Calculated properties

* CaReBr5Cl (space group P1): r2SCAN+rVV10 (remark: not the ground state) energy of formation -1.39 eV/atom
* YRuGa (space group P-6m2): BEEF-vdW energy of formation -0.47 eV/atom
* tetragonal RbNa$_{2}$TeF (space group P4/mmm): DFT-HSE06 energy of formation -1.65 eV/atom
* tetragonal ordered Ga$_{0.2}$Sc$_{0.8}$N (space group I-4): DFT-r2SCAN energy of formation -1.57 eV/atom
* SnSi4Ge2C3 (space group Cm): DFT-PBEsol energy of formation 0.28 eV/atom
* SrGeF6 (space group R-3): PET-MAD-S 1.6 (machine-learned potential) energy of formation -3.33 eV/atom
* monoclinic gallium tantalate (GaTaO$_{4}$) (space group C2/m): DFT-r2SCAN energy of formation -2.68 eV/atom
* monoclinic yttrium aluminum silicide YAl$_{2}$Si$_{2}$ (space group C2/m): DFT (LDA) (remark: doubtful: it includes the strain energy of another functional's geometry) energy of formation -0.36 eV/atom